DFT results

| compound | symmetry | system | theory | remark | result | expt. |
|---|---|---|---|---|---|---|
| Cd4Te2SSe | Cm | - | PET-MAD-S 1.6 (machine-learned potential) | - | mean atomic volume 31 Å^3/atom | - |
| chalcopyrite CdSiAs2 | - | at 4 GPa | SCAN+rVV10 | - | calculated minimum direct band gap 1.234 eV | CdSiAs2 (chalcopyrite, I-42d) at ambient pressure: band gap 1.55 eV |
| ordered CsSrAs0.5Sb0.5 | P4mm | - | SevenNet-0 (machine-learned potential) | doubtful: it relaxed to a cell whose proportions differ from the given one's by over 8% | ΔH_f -0.8 eV atom⁻¹ | - |
| TiAuNiGa | F-43m | - | DFT-r2SCAN | - | density of electronic states g(E) within roughly 0.2 eV on either side of the Fermi level 0.574 states/eV per atom; average band velocity magnitude at E_F 4.222 10⁵ m/s | - |
| K2TlPO4 | Imm2 | under biaxial strain of +1.5% in the (001) plane | DFT-r2SCAN | doubtful | harmonic mean of the directional hole effective masses 1.453 m_0 | - |
| Ir3RuTe8 | R-3 | - | DFT-r2SCAN | - | density of electronic states g(E) within roughly 0.4 eV on either side of the Fermi level 0.608 states/eV per atom | - |
| Y3Pd2Zn4 | C2/m | - | DFT-PBEsol | - | mean atomic volume 19 Å^3/atom | - |
| KGdTe2 | R-3m | - | ωB97X | - | total magnetic moment per atom 1.8 μB per atom | - |
| SrRh2O6 | P-31m | - | DFT-r2SCAN | - | mean atomic volume 14 Å^3/atom | - |
| Fe6InGe | P4/mmm | - | PET-OMat-S (machine-learned potential) | without LO-TO splitting | maximum zone-center phonon frequency (no LO-TO splitting) 267 cm⁻¹ | - |
| HgCd2SSe2 | Cm | - | DFT (LDA) | - | bulk modulus B 59 GPa | - |
| ordered PbZnS1.5Te0.5 | R3m | - | DFT-r2SCAN | doubtful: the gap is so narrow that the bands may be crossed or inverted | calculated bandgap energy 0.1 eV | - |
| AgCuZnGeTe4 | I-4 | under biaxial strain of -1% in the (001) plane | SevenNet-0 (machine-learned potential) | - | mean atomic volume 30 Å^3/atom | - |
| Pd6Si | P4/mmm | at 2 GPa | DFT-r2SCAN | - | density of electronic states g(E) within roughly 0.2 eV on either side of the Fermi level 0.483 states/eV per atom | - |
| CoPtPd2Si5 | P3m1 | +3% [0001] uniaxial strain | r²SCAN+SOC | doubtful | strain energy per atom 4.699 meV/atom | - |
| Ca3CoO | Pm-3m | - | DFT-PBEsol | - | density of electronic states g(E) within roughly 0.2 eV on either side of the Fermi level 0.800 states/eV per atom; near-E_F spin polarization -41.13 %; c12 30.23 GPa; c44 34.09 GPa; highest spin moment of any atom 1.294 μ_B | - |